Computed values

At the transition-state theory on r2SCAN+rVV10 level, the reaction Si-CH3 + HBr → Si-Br + CH4 of one molecule with one Si-CH3 bond in hydrogenated amorphous silicon-carbon alloy (a-SiC:H) with 42 at.% H (model composition Si40C44H60) (at one 1.86 Å bond picked as typical, with the attacked Si bonded to 4 C, and the leaving C to 3 H and 1 Si at angles of 107°, 113° and 114° to the bond) (remark: not checked against measurements; the glass is a bond-switching model; the highest of 2 saddles; no tunnelling or back reaction) shows a log10(A/s⁻¹) at 25 °C (ZPE term included in A) of 10.7, a decadic logarithm of the rate coefficient in s⁻¹ for a molecule in the site neighbouring the bond at 400 °C of 0.2, a base-10 logarithm of the per-bond reaction rate in s⁻¹ under equilibrium with the gas phase (p = 1 bar, T = 400 °C) of -8.4, a log10(A/s⁻¹) at 400 °C (ZPE term included in A) of 11.8, a decadic logarithm of the rate coefficient in s⁻¹ for a molecule in the site neighbouring the bond at 900 °C of 5.4 and a base-10 logarithm of the per-bond reaction rate in s⁻¹ under equilibrium with the gas phase (p = 1 bar, T = 900 °C) of -2.6.